Simulation summary

We ran DFT-PBEsol on Mo2Rh3 (space group No. 164) (at p = 5 GPa) and found that its lattice constant a is 2.699 Å, its lattice constant c is 22.35 Å, its density is 11.80 g/cm³, its mean distance to the nearest neighbour is 2.653 Å, its shortest distance from Mo to its first shell of neighbours is 2.634 Å and its longest distance from Mo to its first shell of neighbours is 2.888 Å. We ran DFT-PBE on MnAgAl4 (space group No. 139) and found that its volume is 17.6 Å³ per atom.